Computed values

When Mg3CrRu2 (I-4m2) (double counting: fixed, bands: pbesol, kelvin: 600) is calculated with PBEsol+DMFT at 600 K with a fixed double counting, paramagnetic, the DMFT spectral gap in the paramagnetic state is 0.0 eV, the mass enhancement m*/m from DFT+DMFT is 1.50, the γ per formula unit (DMFT) is 21.4 mJ/(mol K²), the maximum single-axis long-lived local moment of the paramagnetic phase from DMFT is 1.10 μ_B and the largest DMFT instantaneous on-site magnetic moment (z component) is 2.33 μ_B. We ran r2SCAN+DMFT at 600 K with J = 0.7 eV, paramagnetic on FeInTh<sub>2</sub>AsO<sub>5</sub> (P2<sub>1</sub>/m, monoclinic) (j: 0.7, double counting: following, bands: r2scan, kelvin: 600) and found that its DMFT spectral gap in the paramagnetic state is 0.0 eV, its maximum single-axis long-lived local moment of the paramagnetic phase from DMFT is 1.55 μ_B and its largest DMFT instantaneous on-site magnetic moment (z component) is 2.28 μ_B. We ran PBEsol+DMFT at 600 K with a fixed double counting, paramagnetic on V<sub>5</sub>Pd<sub>2</sub>Au<sub>4</sub> (I4/mmm, tetragonal) (double counting: fixed, bands: pbesol, kelvin: 600) and found that its DMFT spectral gap in the paramagnetic state is 0.0 eV, its mass enhancement m*/m from DFT+DMFT is 2.16, its γ per formula unit (DMFT) is 98.7 mJ/(mol K²), its maximum single-axis long-lived local moment of the paramagnetic phase from DMFT is 1.58 μ_B and its largest DMFT instantaneous on-site magnetic moment (z component) is 2.42 μ_B. We ran PBEsol+DMFT at 600 K with a fixed double counting, paramagnetic on CrNb<sub>2</sub>N<sub>3</sub> (P-62m, hexagonal) and found that its DMFT spectral gap in the paramagnetic state is 0.0 eV, its mass enhancement m*/m from DFT+DMFT is 3.67, its γ per formula unit (DMFT) is 46.3 mJ/(mol K²), its largest DMFT instantaneous on-site magnetic moment (z component) is 2.38 μ_B and its maximum single-axis long-lived local moment of the paramagnetic phase from DMFT is 1.50 μ_B. When Cr<sub>3</sub>Co<sub>7</sub>Ga<sub>6</sub> (R-3m, rhombohedral) is calculated with PBEsol+DMFT at 600 K with a fixed double counting, paramagnetic, the DMFT spectral gap in the paramagnetic state is 0.0 eV, the mass enhancement m*/m from DFT+DMFT is 1.80, the γ per formula unit (DMFT) is 94.0 mJ/(mol K²), the instantaneous on-site magnetic moment m<sub>inst</sub> (DMFT) is 2.22 μ_B and the local magnetic moment at long times in dynamical mean-field theory is 0.80 μ_B. We ran PBEsol+DMFT at 600 K with a fixed double counting, paramagnetic on Cu<sub>6</sub>PdAl<sub>7</sub>Se<sub>14</sub> (P-4m2, tetragonal) (double counting: fixed, bands: pbesol, kelvin: 600) and found that its DMFT spectral gap in the paramagnetic state is 0.0 eV, its mass enhancement m*/m from DFT+DMFT is 1.24, its γ per formula unit (DMFT) is 11.2 mJ/(mol K²), its maximum single-axis long-lived local moment of the paramagnetic phase from DMFT is 0.19 μ_B and its largest DMFT instantaneous on-site magnetic moment (z component) is 0.79 μ_B. We ran r2SCAN+DMFT at 600 K with a fixed double counting, paramagnetic on La3Fe4Sn13 (Pm-3n) (double counting: fixed, bands: r2scan, kelvin: 600) and found that its DMFT spectral gap in the paramagnetic state is 0.0 eV, its mass enhancement m*/m from DFT+DMFT is 1.48, its γ per formula unit (DMFT) is 52.3 mJ/(mol K²), its maximum single-axis long-lived local moment of the paramagnetic phase from DMFT is 0.65 μ_B and its largest DMFT instantaneous on-site magnetic moment (z component) is 1.86 μ_B. When Sr<sub>2</sub>FeCo<sub>2</sub>NiP<sub>4</sub> (P-4m2, tetragonal) (double counting: fixed, bands: r2scan, kelvin: 600) is calculated with r2SCAN+DMFT at 600 K with a fixed double counting, paramagnetic, the DMFT spectral gap in the paramagnetic state is 0.0 eV.